DFT results

compound  space group  method  ε(0)
rhombohedral Zn₂ScSbO₆  R3, rhombohedral  r2SCAN+D3(BJ)-ATM  18.0